DFT results

gaseous SiI3, name: triiodosilyl radical
functional: ωB97X-D3(BJ)
Hirshfeld charge on the Si atom: 0.14 e
Hirshfeld charge on each I atom: -0.04 e
Hirshfeld spin population on the Si atom: 0.56
Hirshfeld spin population on each I atom: 0.15

Mg-substituted polar orthorhombic Hf0.5Zr0.5O2 with Mg on 3.12% of cation sites and 1.56% of the O sites vacant to compensate it, fully relaxed, single Zr16Hf15MgO63 SQS
functional: PBEsol
remark: not checked against measurements
lattice constant a: 5.234 Å
lattice constant b: 5.033 Å
lattice constant c: 5.068 Å

gaseous AlCl3(thf)⁺, doublet, cation of: trichloro(tetrahydrofuran)aluminium
functional: ωB97X-D3(BJ)
highest Hirshfeld spin population on one Cl atom: 0.50
Hirshfeld spin population on the tetrahydrofuran ligand: 0.00

gaseous CHF2CH2⁺, singlet, rearranged, cation of: 2,2-difluoroethyl radical
functional: ωB97X-D3(BJ)
zero-point energy: 1.322 eV
lowest harmonic wavenumber: 90 cm-1
highest harmonic wavenumber: 3201 cm-1

Re3Ge7 (space group Cmcm), relaxed using the r2SCAN functional, a the shortest axis and c the longest
functional: r2SCAN + SOC
mean Fermi velocity: 2.46 ×10⁵ m/s

bixbyite indium oxide (space group Ia-3), S on the O site (S_O), charge +2, atom: O with 1 S at 1.68 Å and 2 In at 2.27 to 2.29 Å, 1.7 Å from the defect
functional: r2SCAN ΔSCF
remark: such values missed their lab check
core-level O 1s binding-energy shift (relative to the perfect crystal): 2.63 eV
initial-state part of the O 1s shift (relative to the perfect crystal): 2.49 eV
final-state (screening) part of the O 1s shift (relative to the perfect crystal): 0.14 eV

gas-phase DEA reaction TeOBr2 + e⁻ → TeOBr⁻ + Br
functional: CCSD(T)//ωB97X-D3(BJ)
remark: not checked against measurements; a ground state's spin is unsure
thermochemical threshold energy at 0 K: -0.24 eV

gaseous IrO⁺, quintet, cation of: iridium monoxide
functional: PBE0-D3(BJ)//ωB97X-D3(BJ)
remark: the singlet is spin-contaminated, so the true gap may differ much
electronic energy of the singlet relative to the quintet: 0.55 eV